Simulation summary

[r2SCAN+rVV10] a free-standing (010) film of 2 cation layers cut from polar orthorhombic (Pca21) ZrO2, polar axis c, bare (remark: not checked against measurements; it may have no barrier to the lower form; only metastable): mean effective coordination number CN_eff for cation plane 1 from the top surface and its counterpart from the bottom surface = 5.3